formula	symmetry	case	method	remark	result
Ti₃GaO₆	R3, No. 146	-	PBEsol	-	average DOS within approximately ±0.2 eV of the Fermi level 0.624 states/eV per atom; spin polarization near EF 8.28 %; maximum site-projected spin moment 0.263 μB
Sr₂Pd₄As₂SbP	P4mm, No. 99	-	PBE	-	average DOS within approximately ±0.2 eV of the Fermi level 0.435 states/eV per atom
KIn2CSb	P4mm	-	PBE	doubtful	average DOS within approximately ±0.2 eV of the Fermi level 0.319 states/eV per atom
Ti₂AuCu	P4mm, No. 99	-	SCAN	-	average DOS within approximately ±0.2 eV of the Fermi level 0.531 states/eV per atom; average electron speed at the Fermi level 4.018 10⁵ m/s
hcp Sc	P63/mmc	+1.5% biaxial strain in the (10-10) plane	r²SCAN	-	average DOS within approximately ±0.2 eV of the Fermi level 2.003 states/eV per atom; average electron speed at the Fermi level 2.281 10⁵ m/s; strain energy per atom 3.626 meV atom⁻¹; mean in-plane stress σ∥ (positive = tensile) 1.456 GPa
AuAlH₄	Cmmm, No. 65	using the AuGaH₄ cell parameters	PBE	-	average DOS within approximately ±0.2 eV of the Fermi level 0.015 states/eV per atom
LiAg	P3m1, No. 156	+3% [112̄0] uniaxial strain	SCAN	-	average DOS within approximately ±0.2 eV of the Fermi level 0.323 states/eV per atom; average electron speed at the Fermi level 10.00 10⁵ m/s
Ni4GeSi3	R3	-3% biaxial strain in the (0001) plane	PBE	doubtful	average DOS within approximately ±0.2 eV of the Fermi level 0.404 states/eV per atom
La₃Sc	Imm2, No. 44	-	BLYP	doubtful: the average over energy may be far from the value at the Fermi level itself, and can even change the other way	average DOS within approximately ±0.2 eV of the Fermi level 1.889 states/eV per atom
SnTiTe4	P-3m1	at 3 GPa	rev-vdW-DF2	-	average DOS within approximately ±0.2 eV of the Fermi level 0.570 states/eV per atom
NbMoN₂	P6̄m2, No. 187	under 20 GPa	WC	-	average DOS within approximately ±0.2 eV of the Fermi level 0.346 states/eV per atom
InAs	P4/nmm	-	optB88-vdW	doubtful	average DOS within approximately ±0.2 eV of the Fermi level 0.218 states/eV per atom; average electron speed at the Fermi level 4.514 10⁵ m/s
MoZr₂C₂N	P3m1, No. 156	-	PW91	-	average DOS within approximately ±0.2 eV of the Fermi level 0.368 states/eV per atom
CuAl₃	C2/m, No. 12	+1.2% [100] uniaxial strain	LDA	-	average DOS within approximately ±0.2 eV of the Fermi level 0.352 states/eV per atom
Ga₂S₂Se	P3̄m1, No. 164	using the Al₂S₂Se cell parameters	rev-vdW-DF2	-	average DOS within approximately ±0.2 eV of the Fermi level 0.459 states/eV per atom
MoGa	Cmcm, No. 63	-	PBEsol	-	average DOS within approximately ±0.2 eV of the Fermi level 0.801 states/eV per atom; average electron speed at the Fermi level 3.667 10⁵ m/s